Computed values

Ir$_3$Hf$_2$Mg [P4/mmm, #123], in the unit cell of MgNb$_2$Ir$_3$
functional: r²SCAN
mean nearest-neighbour distance: 2.735 Å
mean bond length between the Hf site and its 12 nearest neighbours: 2.829 Å

ordered Sn$_{0.125}$Si$_{0.875}$ [Pm, #6], in the unit cell of GeSi$_7$
functional: GGA-PBEsol
mean nearest-neighbour distance: 2.328 Å
mean bond length between the Sn site and its 4 nearest neighbours: 2.492 Å

PdScAs [F$\bar{4}$3m, #216], in the unit cell of ScPdSb
functional: r²SCAN
mean nearest-neighbour distance: 2.749 Å
mean bond length between the As site and its 4 nearest neighbours: 2.749 Å

Sn$_3$CdSe$_4$ [P4/mmm, #123], sheared by +4.5% between the [100] and [001] axes
functional: r²SCAN
mean nearest-neighbour distance: 2.886 Å
shortest Se–neighbor distance in the first coordination shell: 2.829 Å
longest Se–X distance (X = first-shell neighbor): 3.082 Å

ZnCuPtSc [I$\bar{4}$m2, #119], in the unit cell of ScPtPdZn
functional: r²SCAN
mean nearest-neighbour distance: 2.761 Å
mean bond length between the Cu site and its 12 nearest neighbours: 2.813 Å

NaLi2BiBr6 [R-3], +2.25% biaxial strain in the (0001) plane, other dimensions held
functional: r²SCAN
mean nearest-neighbour distance: 2.776 Å
shortest Na–neighbor distance in the first coordination shell: 3.011 Å
longest Na–X distance (X = first-shell neighbor): 3.011 Å

hexagonal perovskite Ta$_4$Ba$_5$O$_{15}$, ε$_{biax}$ = +3% in the (0001) plane, all other strains zero
functional: r²SCAN
mean nearest-neighbour distance: 2.119 Å
shortest Ba–neighbor distance in the first coordination shell: 2.731 Å
longest Ba–X distance (X = first-shell neighbor): 3.041 Å

AuH4WNS4 [I-4], on the lattice of AgH4WNS4
functional: r²SCAN+D3(BJ)
mean nearest-neighbour distance: 1.705 Å
mean bond length between the Au site and its 4 nearest neighbours: 2.514 Å

Sc2Ru3Ir [R-3m], on the lattice of Sc2Fe3Ir
functional: GGA-PBEsol
mean nearest-neighbour distance: 2.580 Å
mean bond length between the Ru site and its 6 nearest neighbours: 2.454 Å

Pd$_2$BaP$_2$ [P4/mmm, #123], in the unit cell of CaPd$_2$P$_2$
functional: r²SCAN
mean nearest-neighbour distance: 2.532 Å
mean bond length between the Ba site and its 16 nearest neighbours: 3.181 Å

Al$_3$NiCo$_2$ [C2/m, #12], ε$_{biax}$ = -4.5% in the (001) plane, all other strains zero
functional: r²SCAN
mean nearest-neighbour distance: 2.326 Å
shortest Co–neighbor distance in the first coordination shell: 2.332 Å
longest Co–X distance (X = first-shell neighbor): 2.928 Å

W, +2.25% [110] uniaxial strain, lateral dimensions fixed
functional: r²SCAN
mean nearest-neighbour distance: 2.744 Å
shortest W–neighbor distance in the first coordination shell: 2.744 Å
longest W–X distance (X = first-shell neighbor): 2.785 Å